gas-phase abstraction Ni(EtCp)2 + H → Ni(cyclo[C(CHCH3)CHCHCHCH])(EtCp) + H2 by ωB97X-D3(BJ) -> Hirshfeld partial charge on the Ni atom of the first product 0.18 e, internuclear distance R(H–H) of the bond created in the second product 0.76 Å, MBO(H–H) for the new bond in product 2 1.00